Calculated properties

Calculations on tetragonal Cu3ZnFe8O16 (copper zinc iron oxide) (P-4m2) (transition: Curie) with HSE06 fit to orders yield a mean-field Curie temperature by the fit to orders in HSE06 of 175 K, a Curie-Weiss temperature by the fit to orders in HSE06 of 0.0 K, a magnon bandwidth by the fit to orders in HSE06 of 130 meV and a spin-wave stiffness by the fit to orders in HSE06 of 23 meV Å².
Calculations on SrI2 (Fm-3m) with DFT-r2SCAN yield a density of 4.36 g/cm³, an energy above competing phases of 54 meV/atom and a cohesive energy of 3.34 eV/atom. When SrI2 (Pbca) is measured, the density is 4.55 g/cm³ and the cohesive energy is 3.23 eV per atom (heats of formation).
Calculations on orthorhombic Ge1 O5 Si1 Zn1 (Pcca) with DFT-r2SCAN yield a formation energy of -2.15 eV per atom.
With DFT-r2SCAN, we obtain for orthorhombic Zr-Ni-Ag compound ZrNiAg2 (Pmmn) a formation energy of -0.21 eV per atom.
With DFT-r2SCAN, we obtain for cubic PdB (palladium boride) (Fm-3m) a volume of 11.2 Å³ per atom.
With DFT-HSE06, we obtain for triclinic B34 O9 S28 (P1) a computed band gap of 3.33 eV.
With DFT-r2SCAN, we obtain for the (10-12) surface of MnCoGa (P-3m1) a surface energy of 1.68 J/m².
Calculations on rhombohedral La3ScAs4 (lanthanum scandium arsenide) (R-3m) with r²SCAN+rVV10 yield a volume of 27.0 Å³ per atom.
With DFT-r2SCAN, we obtain for the (103) facet of tetragonal Ni-Pd compound Ni2Pd3 (P4/nmm) a work function of 4.67 eV.
Calculations on the (11-20) facet of hexagonal Sc-Mn-Fe compound Sc2Mn3Fe (P63/mmc) with DFT-PBEsol yield a surface energy of 2.40 J/m².
With DFT-r2SCAN, we obtain for monoclinic Mn-Cu-Ga compound Mn6Cu3Ga (C2) a volume of 13.8 Å³ per atom.
With r²SCAN+rVV10, we obtain for orthorhombic Hf2SnO6 (hafnium tin oxide) (Pca21) a net magnetic moment of 0.00 μB per atom.
With DFT-r2SCAN, we obtain for monoclinic Co-Pd-Ga compound CoPd7Ga4 (P21/m) a formation energy of -0.55 eV per atom.
Calculations on cubic Ca2SiO4 (dicalcium silicate) (Fd-3m) with DD-r²SCANH yield a computed band gap of 5.70 eV.
Calculations on monoclinic Fe4ZrO8 (iron zirconium oxide) (C2) with DFT-HSE06 yield a computed least direct gap of 3.28 eV.
Calculations on monoclinic Ba2MgO3 (barium magnesium oxide) (C2/c) with DFT-r2SCAN yield a formation energy of -2.80 eV per atom.